With HSE06+SOC, we obtain for Ag4TeO5 (space group No. 87) a undoped Seebeck coefficient (a, 600 K) of -551 μV/K, a undoped Seebeck coefficient (a, 900 K) of -390 μV/K, a undoped Seebeck coefficient (c, 600 K) of -624 μV/K and a undoped Seebeck coefficient (c, 900 K) of -429 μV/K.

Calculations on Na2Li2IrO4 (space group C2/m) with r²SCAN yield a sizes of spin moments (with spin-orbit coupling, Ir) of 0.30 μB and a net spin moment (with spin-orbit coupling) of 0.61 μB per formula unit.